Computed values

[r²SCAN] SnSiO₄ (Cmmm), +1.5% biaxial strain in the (010) plane: theoretical smallest valence-to-conduction band gap at the same k-point = 2.747 eV